Computed values

Within HSE06+D3, ordered Sn0.5Ge0.5I2 [P2/c] is found to have a magnetization M of 0.00 μB per atom.